Calculated properties

Within Stillinger-Weber (force field), a two-dimensional structure of ordered MoSe0.5S0.5Te (remark: doubtful: the cell and its end members may not have kept one structure) is found to have a mixing energy relative to isostructural MoSTe and MoSeTe sheets of 0.628 meV/atom.
Within DFT (LDA), a two-dimensional structure of ordered MoSe0.25S0.75Te (remark: doubtful: it includes the strain energy of another functional's geometry) is found to have a mixing energy relative to isostructural MoSTe and MoSeTe sheets of -2.240 meV/atom.